A sheet of Sr2SnI6 (C2/m, No. 12) (2L) was studied in rVV10, where its CBM depth below vacuum equals 3.82 eV.
Pb substituting for In (site 2 of 2) in Y3Sc2In2N7 (Imm2) (1 in 4) was studied in DFT-r2SCAN, where its energy of substitution equals 2.67 eV.
Within DFT (LDA), an Al atom occupying a Ge lattice site in Ti2GeO6 (C2/c, No. 15) (1 of 4 replaced) is found to have a M_tot per cell of 1 μB and a largest single-site spin moment (m_max) of 0.197 μB.
The (010) surface of TiWO5 (Cm, No. 8) (7.6 Å thick film) was studied in DFT-PBEsol, where its surface formation energy equals 0.54 J m⁻².
The (110) surface of LaAu2 (Imma, No. 74) (9.8 Å thick film) was studied in r²SCAN+D3(BJ)+SOC, where its work function Φ equals 3.38 eV.
A C atom occupying an O lattice site (3-fold site) in M-gadolinium niobate (1 of 16 replaced) was studied in DFT-PBEsol, where its lattice parameter b equals 11.04 angstrom and its lattice volume change on a per-atom basis equals 1.522 %.
Within vdW-DF3-opt2, a neutral O vacancy (site 2 of 4) in Al2TaNbO8 (C2) (24-atom cell) is found to have a calculated widest band gap in the vicinity of the Fermi level of 1.890 eV and a calculated HOMO-LUMO energy gap ΔEHL of 0.861 eV.
The (001) surface of BaSr2Pd (Cmcm, No. 63) (10.4 Å thick film) was studied in HSE12s, where its work function Φ equals 2.47 eV.
Within r²SCAN0, La3NbO7 (C2221, No. 20) is found to have a calculated widest band gap in the vicinity of the Fermi level of 5.704 eV and a calculated HOMO-LUMO energy gap ΔEHL of 5.704 eV. In experiments on La3NbO7 (phase not stated), the band gap is 3.9 eV (powder).
Within vdW-DF3-opt2, the (110) surface of Pd2Au3CuSn6 (C2/m, No. 12) (12.3 Å thick film) is found to have a D(E) averaged from about 0.2 eV below to about 0.2 eV above EF of 0.463 states/eV per atom.
The neutral H interstitial in W2Mo2STe7 (P1, No. 1) (cell size N_atoms = 24) was studied in r²SCAN+rVV10, where its maximum host-atom displacement Δr_max equals 0.314 angstrom.
Within MACE-MPA-0 (machine-learned potential), neutral antisite Zn on the Rh sublattice in TaRhCoZn (I-4m2, No. 119) (32 atoms per supercell, pure elements as reference) is found to have an energy of formation of 1.61 eV.